Relaxed structures from a DFT study of MoI4 adsorbed on Mo(110) precovered with 7.1 CH3 per nm²

They can include metastable forms and reference structures, such as a clean host or a free molecule. Learned potentials proposed many of the starting structures, and made any amorphous part.

A slab (C8H24I4Mo65), relaxed in rev-vdW-DF2 with the first 32 atoms held:
101
Lattice="10.9074 0 0 -3.6358 10.2836 0 0 0 27.5" pbc="T T F"
Mo 0 0 6
Mo 2.727 0 6
Mo 5.454 0 6
Mo 8.181 0 6
Mo -0.909 2.571 6
Mo 1.818 2.571 6
Mo 4.545 2.571 6
Mo 7.272 2.571 6
Mo -1.818 5.142 6
Mo 0.909 5.142 6
Mo 3.636 5.142 6
Mo 6.363 5.142 6
Mo -2.727 7.713 6
Mo 0 7.713 6
Mo 2.727 7.713 6
Mo 5.454 7.713 6
Mo 0.909 1.285 8.226
Mo 3.636 1.285 8.226
Mo 6.363 1.285 8.226
Mo 9.089 1.285 8.226
Mo 0 3.856 8.226
Mo 2.727 3.856 8.226
Mo 5.454 3.856 8.226
Mo 8.181 3.856 8.226
Mo -0.909 6.427 8.226
Mo 1.818 6.427 8.226
Mo 4.545 6.427 8.226
Mo 7.272 6.427 8.226
Mo -1.818 8.998 8.226
Mo 0.909 8.998 8.226
Mo 3.636 8.998 8.226
Mo 6.363 8.998 8.226
Mo 8.168 0.013 10.409
Mo 1.796 2.568 10.435
Mo 7.252 2.595 10.416
Mo 2.77 7.706 10.444
Mo 2.7 0.018 10.458
Mo 5.458 0.001 10.468
Mo -0.901 2.58 10.482
Mo 4.53 2.593 10.458
Mo 0.917 5.14 10.463
Mo 3.654 5.126 10.473
Mo 6.351 5.146 10.485
Mo -1.791 5.159 10.453
Mo -2.709 7.707 10.487
Mo -0.014 7.719 10.486
Mo 5.422 7.696 10.475
Mo 7.272 10.272 10.459
Mo 1.812 6.408 12.531
Mo 7.27 6.386 12.549
Mo 0.901 8.997 12.539
Mo 6.332 9.101 12.543
Mo 3.546 1.221 12.572
Mo 6.325 1.251 12.586
Mo 8.991 1.313 12.598
Mo 2.771 3.796 12.699
Mo 5.418 3.778 12.671
Mo 8.159 3.834 12.659
Mo -0.047 3.884 12.664
Mo 0.744 1.259 12.786
Mo -0.843 6.437 12.796
Mo 4.62 6.543 12.752
Mo 3.651 9.022 12.768
Mo -1.807 8.926 12.865
C -3.235 9.796 14.327
C -0.115 10.032 14.375
C 6.659 0.002 14.54
H 0.108 0.603 14.53
H 6.615 9.373 14.514
H 3.835 0.805 14.638
H 6.16 1.011 14.623
C 4.004 4.032 14.592
H 5.01 4.507 14.601
H 1.816 5.885 14.634
C 0.815 6.377 14.552
C 6.182 6.575 14.568
C 3.689 7.691 14.637
Mo 9.629 2.886 14.736
H 7.191 6.098 14.652
C -1.722 7.488 14.689
H -1.636 6.363 14.764
H 3.841 6.607 14.815
H 0.663 9.4 14.845
I 1.366 2.863 15.046
H 6.233 7.56 15.048
H 2.672 7.845 14.999
H -1.016 9.866 14.975
H 7.607 0.124 15.091
H 3.438 4.797 15.147
H 0.195 5.669 15.122
H 0.847 7.305 15.139
H 8.207 7.631 15.143
H 4.093 3.15 15.246
I 7.036 3.33 15.249
H 2.362 9.698 15.187
H 5.629 5.942 15.272
H 4.38 8.205 15.32
H -2.802 9.575 15.314
H -0.976 7.863 15.4
I 9.474 0.845 16.776
I -1.133 4.62 17.059

A slab (C8H24I4Mo65), relaxed in rev-vdW-DF2 with the first 32 atoms held:
101
Lattice="10.9074 0 0 -3.6358 10.2836 0 0 0 27.5" pbc="T T F"
Mo 0 0 6
Mo 2.727 0 6
Mo 5.454 0 6
Mo 8.181 0 6
Mo -0.909 2.571 6
Mo 1.818 2.571 6
Mo 4.545 2.571 6
Mo 7.272 2.571 6
Mo -1.818 5.142 6
Mo 0.909 5.142 6
Mo 3.636 5.142 6
Mo 6.363 5.142 6
Mo -2.727 7.713 6
Mo 0 7.713 6
Mo 2.727 7.713 6
Mo 5.454 7.713 6
Mo 0.909 1.285 8.226
Mo 3.636 1.285 8.226
Mo 6.363 1.285 8.226
Mo 9.089 1.285 8.226
Mo 0 3.856 8.226
Mo 2.727 3.856 8.226
Mo 5.454 3.856 8.226
Mo 8.181 3.856 8.226
Mo -0.909 6.427 8.226
Mo 1.818 6.427 8.226
Mo 4.545 6.427 8.226
Mo 7.272 6.427 8.226
Mo -1.818 8.998 8.226
Mo 0.909 8.998 8.226
Mo 3.636 8.998 8.226
Mo 6.363 8.998 8.226
Mo 0.023 0.008 10.442
Mo 8.187 0.02 10.399
Mo 7.255 2.553 10.433
Mo -0.014 7.692 10.439
Mo 2.736 7.724 10.401
Mo 1.801 10.274 10.396
Mo 2.72 0.005 10.47
Mo -0.886 2.572 10.472
Mo 1.838 2.591 10.486
Mo 4.522 2.563 10.518
Mo 6.357 5.131 10.482
Mo 9.056 5.13 10.482
Mo 0.913 5.156 10.469
Mo 3.638 5.153 10.506
Mo -2.709 7.705 10.487
Mo 5.494 7.687 10.476
Mo 0.936 9.046 12.464
Mo 3.67 9.006 12.482
Mo 9.106 1.196 12.64
Mo 8.241 3.8 12.576
Mo 4.528 6.444 12.641
Mo 6.383 8.979 12.575
Mo 0.915 1.283 12.653
Mo 3.7 1.334 12.712
Mo 6.357 1.264 12.665
Mo 0.036 3.83 12.675
Mo 5.542 3.842 12.672
Mo 1.908 6.395 12.729
Mo -0.926 6.524 12.667
Mo -1.789 8.973 12.748
Mo 2.707 3.873 12.788
Mo 7.172 6.494 12.866
C 4.982 0.045 14.373
C 5.623 5.428 14.401
C 3.38 7.745 14.359
H 7.156 1.736 14.515
C 6.512 2.671 14.462
H 3.643 8.843 14.538
H 1.358 9.204 14.451
H -0.143 7.066 14.597
C -0.883 7.907 14.616
C 6.679 7.966 14.627
H 6.39 9.069 14.617
Mo -0.549 2.188 14.7
C 3.368 2.865 14.668
H 5.449 4.363 14.654
C 1.986 5.23 14.689
H 5.952 0.282 14.85
H 3.908 1.925 14.847
H 6.636 5.605 14.839
H 2.357 7.657 14.766
H 7.24 3.343 14.929
H 1.254 6.028 14.933
I -1.504 4.74 15.002
H 4.227 0.311 15.133
H 1.453 4.352 15.073
H 4.942 5.92 15.105
H 3.999 7.27 15.128
H -0.274 8.68 15.096
I 1.349 0.288 15.231
H 5.727 2.517 15.215
H 2.442 2.763 15.243
H 3.977 3.607 15.199
H 5.855 7.561 15.219
H 2.86 5.393 15.332
H 7.566 7.957 15.268
H -1.647 7.622 15.353
I 8.564 0.622 16.301
I 0.445 3.014 17.344

A slab (C8H24I4Mo65), relaxed in rev-vdW-DF2 with the first 32 atoms held:
101
Lattice="10.9074 0 0 -3.6358 10.2836 0 0 0 27.5" pbc="T T F"
Mo 0 0 6
Mo 2.727 0 6
Mo 5.454 0 6
Mo 8.181 0 6
Mo -0.909 2.571 6
Mo 1.818 2.571 6
Mo 4.545 2.571 6
Mo 7.272 2.571 6
Mo -1.818 5.142 6
Mo 0.909 5.142 6
Mo 3.636 5.142 6
Mo 6.363 5.142 6
Mo -2.727 7.713 6
Mo 0 7.713 6
Mo 2.727 7.713 6
Mo 5.454 7.713 6
Mo 0.909 1.285 8.226
Mo 3.636 1.285 8.226
Mo 6.363 1.285 8.226
Mo 9.089 1.285 8.226
Mo 0 3.856 8.226
Mo 2.727 3.856 8.226
Mo 5.454 3.856 8.226
Mo 8.181 3.856 8.226
Mo -0.909 6.427 8.226
Mo 1.818 6.427 8.226
Mo 4.545 6.427 8.226
Mo 7.272 6.427 8.226
Mo -1.818 8.998 8.226
Mo 0.909 8.998 8.226
Mo 3.636 8.998 8.226
Mo 6.363 8.998 8.226
Mo 5.415 0.015 10.421
Mo -0.914 2.583 10.406
Mo 0.949 5.172 10.426
Mo -2.704 7.712 10.414
Mo 5.482 7.687 10.43
Mo 4.505 10.262 10.408
Mo 0.012 0.019 10.451
Mo 2.708 0 10.468
Mo 1.796 2.609 10.468
Mo 4.557 2.561 10.482
Mo 7.264 2.559 10.5
Mo -1.792 5.126 10.465
Mo 3.664 5.136 10.536
Mo 6.369 5.124 10.474
Mo -0.004 7.714 10.479
Mo 2.725 7.688 10.507
Mo 3.543 1.288 12.497
Mo 6.368 8.927 12.522
Mo 3.636 9.007 12.498
Mo 8.956 1.173 12.616
Mo 0.746 1.283 12.646
Mo -0.827 6.415 12.556
Mo 2.739 3.814 12.675
Mo 8.24 3.787 12.661
Mo 0.201 3.96 12.699
Mo 7.319 6.347 12.662
Mo 0.911 8.992 12.726
Mo 6.343 1.189 12.775
Mo 5.494 3.8 12.81
Mo 4.657 6.39 12.816
Mo -1.941 9.066 12.762
Mo 1.888 6.573 12.851
C 9.935 2.559 13.849
H -1.217 3.744 14.066
C 5.008 8.358 14.207
C 4.601 0.458 14.286
H 7.667 3.731 14.408
H 3.753 1.185 14.517
H 5.888 8.999 14.539
C 1.272 0.051 14.647
H 5.496 1.072 14.603
C 3.215 6.235 14.623
H 8.735 0.637 14.717
C 7.657 0.944 14.657
H 1.182 1.171 14.72
C 1.331 3.797 14.67
H 4.263 5.776 14.685
C 1.113 7.84 14.728
H 4.127 8.818 14.702
H 2.441 3.761 14.821
H 5.213 7.446 14.798
H 9.943 2.312 14.925
Mo 6.843 5.196 14.914
H 0.168 8.37 14.923
I -2.043 7.091 14.952
H 0.903 6.825 15.104
H 0.9 10.06 15.142
H 7.171 0.145 15.237
H 7.591 1.871 15.245
H 0.989 2.919 15.23
H 0.984 4.68 15.233
H 2.689 5.475 15.203
H -3.205 9.948 15.243
H -1.441 10.156 15.221
H 3.288 7.104 15.284
H 1.891 8.283 15.364
I 4.953 3.41 15.628
I 8.604 4.075 16.935
I 5.94 6.745 17.123

A slab (C8H24I4Mo65), relaxed in rev-vdW-DF2 with the first 32 atoms held:
101
Lattice="10.9074 0 0 -3.6358 10.2836 0 0 0 27.5" pbc="T T F"
Mo 0 0 6
Mo 2.727 0 6
Mo 5.454 0 6
Mo 8.181 0 6
Mo -0.909 2.571 6
Mo 1.818 2.571 6
Mo 4.545 2.571 6
Mo 7.272 2.571 6
Mo -1.818 5.142 6
Mo 0.909 5.142 6
Mo 3.636 5.142 6
Mo 6.363 5.142 6
Mo -2.727 7.713 6
Mo 0 7.713 6
Mo 2.727 7.713 6
Mo 5.454 7.713 6
Mo 0.909 1.285 8.226
Mo 3.636 1.285 8.226
Mo 6.363 1.285 8.226
Mo 9.089 1.285 8.226
Mo 0 3.856 8.226
Mo 2.727 3.856 8.226
Mo 5.454 3.856 8.226
Mo 8.181 3.856 8.226
Mo -0.909 6.427 8.226
Mo 1.818 6.427 8.226
Mo 4.545 6.427 8.226
Mo 7.272 6.427 8.226
Mo -1.818 8.998 8.226
Mo 0.909 8.998 8.226
Mo 3.636 8.998 8.226
Mo 6.363 8.998 8.226
Mo 4.53 2.563 10.42
Mo 0.931 5.124 10.438
Mo 6.357 5.162 10.399
Mo 7.258 10.278 10.446
Mo 5.413 0.019 10.451
Mo 8.175 0.005 10.462
Mo 7.257 2.549 10.464
Mo -0.89 2.565 10.489
Mo 1.814 2.564 10.468
Mo -1.781 5.145 10.47
Mo 3.62 5.137 10.475
Mo -2.721 7.733 10.454
Mo 0.046 7.699 10.47
Mo 2.717 7.71 10.483
Mo 5.459 7.7 10.459
Mo -0.918 10.28 10.49
Mo -1.831 8.953 12.544
Mo 3.603 9.073 12.493
Mo 2.767 3.897 12.579
Mo 5.469 3.932 12.626
Mo 8.064 3.894 12.581
Mo -0.854 6.354 12.609
Mo 6.358 9.014 12.648
Mo 0.907 1.231 12.724
Mo 3.661 1.197 12.656
Mo 6.381 1.321 12.733
Mo 9.01 1.306 12.706
Mo 0.021 3.712 12.746
Mo 7.3 6.408 12.713
Mo 4.672 6.468 12.69
Mo 1.804 6.426 12.769
Mo 0.908 9.001 12.764
C 9.371 3.083 14.014
H -1.067 4.152 14.25
C 4.754 8.221 14.217
C -3.014 9.723 14.334
H 7.722 3.898 14.425
C 7.638 0.916 14.633
C 2.443 5.17 14.55
H 4.653 7.127 14.568
H 3.823 8.699 14.597
H 8.704 0.557 14.735
C 0.921 2.5 14.698
H 2.684 4.085 14.65
C 1.61 7.73 14.66
C 0.044 10.165 14.663
H 0.71 0.425 14.817
H 2.924 0.678 14.812
Mo 6.471 5.048 14.844
H 1.717 8.831 14.772
H -2.23 9.11 14.812
H 6.963 9.307 14.774
H 0.748 3.579 14.892
H 5.486 8.523 14.983
H 7.073 0.116 15.134
H 1.937 2.337 15.089
H 9.251 2.739 15.053
I 4.926 2.767 15.083
H 3.285 5.63 15.089
H -0.449 9.272 15.069
H 1.543 5.278 15.179
I -2.104 6.547 15.19
H 2.52 7.392 15.165
H 4.516 0.102 15.343
H 7.57 1.8 15.279
H 0.756 7.433 15.287
H 0.201 2.02 15.377
I 5.188 6.34 16.997
I 7.732 3.675 17.199

A slab (C8H24I4Mo65, net moment 2.3 μB), relaxed in rev-vdW-DF2 with the first 32 atoms held:
101
Lattice="10.9074 0 0 -3.6358 10.2836 0 0 0 27.5" pbc="T T F"
Mo 0 0 6
Mo 2.727 0 6
Mo 5.454 0 6
Mo 8.181 0 6
Mo -0.909 2.571 6
Mo 1.818 2.571 6
Mo 4.545 2.571 6
Mo 7.272 2.571 6
Mo -1.818 5.142 6
Mo 0.909 5.142 6
Mo 3.636 5.142 6
Mo 6.363 5.142 6
Mo -2.727 7.713 6
Mo 0 7.713 6
Mo 2.727 7.713 6
Mo 5.454 7.713 6
Mo 0.909 1.285 8.226
Mo 3.636 1.285 8.226
Mo 6.363 1.285 8.226
Mo 9.089 1.285 8.226
Mo 0 3.856 8.226
Mo 2.727 3.856 8.226
Mo 5.454 3.856 8.226
Mo 8.181 3.856 8.226
Mo -0.909 6.427 8.226
Mo 1.818 6.427 8.226
Mo 4.545 6.427 8.226
Mo 7.272 6.427 8.226
Mo -1.818 8.998 8.226
Mo 0.909 8.998 8.226
Mo 3.636 8.998 8.226
Mo 6.363 8.998 8.226
Mo 2.72 0.019 10.445
Mo 8.189 0.003 10.441
Mo 7.264 2.563 10.448
Mo 7.263 10.275 10.448
Mo 5.446 0.012 10.479
Mo 1.828 2.54 10.454
Mo -0.903 2.577 10.452
Mo 4.554 2.581 10.466
Mo 0.892 5.149 10.481
Mo 3.605 5.144 10.471
Mo 9.089 5.133 10.463
Mo 6.367 5.158 10.454
Mo -2.694 7.708 10.462
Mo 0.014 7.703 10.488
Mo 2.716 7.721 10.465
Mo 5.439 7.714 10.469
Mo 0.94 1.305 12.617
Mo 6.366 1.315 12.594
Mo 9.055 1.252 12.606
Mo -0.007 3.827 12.584
Mo 5.459 3.807 12.622
Mo 2.711 3.939 12.609
Mo 8.203 3.871 12.618
Mo 4.601 6.435 12.648
Mo 7.177 6.402 12.63
Mo -1.857 8.931 12.613
Mo 6.367 9.005 12.58
Mo 0.904 9.062 12.562
Mo 3.624 9.006 12.681
Mo 3.571 1.299 12.766
Mo -0.959 6.445 12.752
Mo 1.857 6.411 12.771
C 5.363 2.168 14.413
C -1.192 4.476 14.381
C 1.963 8.296 14.389
C 5.351 9.923 14.379
C 2.195 1.315 14.638
C 2.424 5.147 14.65
C 5.763 6.256 14.598
C -1.476 7.717 14.645
H 9.104 0.725 14.696
H 1.066 1.182 14.709
H 2.831 4.095 14.719
H 8.722 4.052 14.727
H -1.847 8.785 14.724
H 5.447 3.216 14.807
H 6.864 6.393 14.793
H 1.704 7.316 14.85
H 1.169 9.004 14.761
H 6.221 1.635 14.897
H 4.456 1.755 14.901
H -0.44 3.788 14.85
H -1.101 5.434 14.926
H 2.883 8.611 14.922
H 6.211 9.418 14.887
H 4.448 9.599 14.934
H 5.524 5.318 15.125
H 5.292 7.093 15.148
H 2.574 0.449 15.209
H 2.365 2.221 15.239
H 1.498 5.119 15.249
H 3.184 5.717 15.207
H -2.239 7.175 15.225
H -0.544 7.718 15.235
I -0.439 1.773 17.413
I 7.135 4.183 17.531
I 2.901 10.216 17.645
Mo 8.062 1.913 18.427
I 8.066 1.798 21.014

A slab (C8H24Mo64), relaxed in rev-vdW-DF2 with the first 32 atoms held:
96
Lattice="10.9074 0 0 -3.6358 10.2836 0 0 0 27.5" pbc="T T F"
Mo 0 0 6
Mo 2.727 0 6
Mo 5.454 0 6
Mo 8.181 0 6
Mo -0.909 2.571 6
Mo 1.818 2.571 6
Mo 4.545 2.571 6
Mo 7.272 2.571 6
Mo -1.818 5.142 6
Mo 0.909 5.142 6
Mo 3.636 5.142 6
Mo 6.363 5.142 6
Mo -2.727 7.713 6
Mo 0 7.713 6
Mo 2.727 7.713 6
Mo 5.454 7.713 6
Mo 0.909 1.285 8.226
Mo 3.636 1.285 8.226
Mo 6.363 1.285 8.226
Mo 9.089 1.285 8.226
Mo 0 3.856 8.226
Mo 2.727 3.856 8.226
Mo 5.454 3.856 8.226
Mo 8.181 3.856 8.226
Mo -0.909 6.427 8.226
Mo 1.818 6.427 8.226
Mo 4.545 6.427 8.226
Mo 7.272 6.427 8.226
Mo -1.818 8.998 8.226
Mo 0.909 8.998 8.226
Mo 3.636 8.998 8.226
Mo 6.363 8.998 8.226
Mo 8.179 0.017 10.43
Mo -0.882 2.565 10.416
Mo 7.272 2.566 10.448
Mo 0.904 5.147 10.449
Mo 0.01 0.003 10.459
Mo 2.725 0.012 10.468
Mo 1.837 2.577 10.457
Mo 4.547 2.572 10.465
Mo -1.815 5.137 10.474
Mo 3.638 5.143 10.472
Mo 6.356 5.157 10.463
Mo -2.708 7.714 10.492
Mo -0.032 7.696 10.479
Mo 2.741 7.716 10.451
Mo 5.437 7.701 10.48
Mo 1.794 10.281 10.459
Mo 8.186 3.842 12.548
Mo 0.871 1.279 12.603
Mo 6.442 1.265 12.645
Mo 9.017 1.309 12.624
Mo 0.028 3.848 12.627
Mo 2.775 3.842 12.596
Mo 5.454 3.774 12.58
Mo 7.199 6.322 12.617
Mo 1.784 6.385 12.572
Mo 3.649 8.944 12.627
Mo 0.912 9.026 12.587
Mo 6.389 9.082 12.572
Mo 3.67 1.214 12.719
Mo -0.884 6.392 12.735
Mo -1.877 8.93 12.744
Mo 4.591 6.529 12.791
C 3.939 3.183 14.41
C 0.508 5.424 14.391
C -3.116 10.085 14.396
H 0.406 0.925 14.591
C 7.651 1.17 14.605
H 0.554 4.299 14.611
H 1.594 5.744 14.555
C 6.067 6.175 14.639
C -1.725 7.55 14.625
C 0.594 10.241 14.611
H 4.987 3.478 14.713
H 7.023 5.592 14.722
H -1.679 6.436 14.735
C 3.815 7.913 14.668
H 0.832 9.135 14.7
H 6.77 9.672 14.669
H 8.74 1.439 14.764
H 2.892 8.508 14.836
H 3.79 2.207 14.905
H 3.265 3.895 14.946
H 7.135 1.996 15.13
H 5.346 5.498 15.124
H 3.541 6.922 15.074
H -2.713 7.748 15.055
H 3.301 0.054 15.2
H 7.503 0.238 15.169
H 5.05 0.444 15.163
H -2.475 9.771 15.234
H 0.02 5.813 15.297
H 6.158 7.071 15.271
H -0.952 7.955 15.3
H 4.624 8.324 15.29
